Compound; Case; Functional; Remark; Core-level Ga 2p binding-energy shift (relative to its element's mean in the defect-free film) [eV]
amorphous InGaZnO4 (a-InGaZnO4); "Ga atom (with a share of the trapped electrons; neighbours O at 1.87, 1.92 and 1.96 Å; nearest metal Zn at 2.35 Å; 2.56 Å from the defect) at interstitial H (charge -1; as a hydroxyl; nearest metals Zn at 2.3 Å, Zn at 2.5 Å, Ga at 2.6 Å, Zn at 2.6 Å and Ga at 2.7 Å)"; HSE06 ΔSCF on r²SCAN geometries; "not checked against measurements; a learned potential made the glass; metals trap two of the electrons, and in HSE06 such forms are almost never as stable as charge +1; without the cell's charged background, about 0.2 eV higher per unit of positive charge"; -0.65
amorphous Ga2O3 (a-Ga2O3); "Ga atom (neighbours O at 1.76, 1.85 and 1.90 Å; H at 1.56 Å; nearest metal Ga at 3.09 Å; 1.56 Å from the defect) at an O vacancy holding one H (charge +1; as H on metal; the missing O was bonded to 4 Ga; nearest metals Ga at 1.8 Å, Ga at 2.1 Å, Ga at 2.2 Å, Ga at 2.3 Å and Ga at 3.4 Å)"; HSE06 ΔSCF on r²SCAN geometries; "not checked against measurements; a learned potential made the glass; without the cell's charged background, about 0.2 eV higher per unit of positive charge"; 0.01